Task: estimate the LDA result for a sheet of Sb2Se2Te.
Answer: lattice constant a 4.048 Å, mean distance to the nearest neighbour 2.872 Å and height between the outermost atoms 6.890 Å

Task: estimate the PBE+D3(BJ) result for rhombohedral PbS₄SiZn (R3m).
Answer: lattice constant a 3.546 Å, lattice constant c 42.79 Å, density 4.584 g/cm³, mean distance to the nearest neighbour 2.414 Å, shortest distance from Zn to its first shell of neighbours 2.231 Å and longest distance from Zn to its first shell of neighbours 2.466 Å

Task: estimate the PBE result for rhombohedral aluminium carbide (R-3m).
Answer: lattice constant a 3.354 Å, lattice constant c 25.12 Å, density 2.931 g/cm³, mean distance to the nearest neighbour 1.974 Å, shortest distance from C to its first shell of neighbours 1.928 Å and longest distance from C to its first shell of neighbours 2.182 Å
Measurements on it find a = 3.33, c = 24.89 Å (X-ray diffraction) and a density of 2.99 g/cm³ (theoretical density).

Task: estimate the r2SCAN+D3(BJ) result for 2H-niobium(IV) selenide (P6₃/mmc) ((0001) biaxial strain, ε = +1%).
Answer: lattice constant a 3.495 Å, lattice constant c 12.48 Å, density 6.310 g/cm³, mean distance to the nearest neighbour 2.604 Å, shortest distance from Se to its first shell of neighbours 2.604 Å and longest distance from Se to its first shell of neighbours 2.604 Å
Experiment gives unstrained NbSe2 (2H (C27), P63/mmc) a = 3.44 Å. Experiment gives unstrained NbSe2 (2H, P63/mmc) a density of 6.3 g/cm³.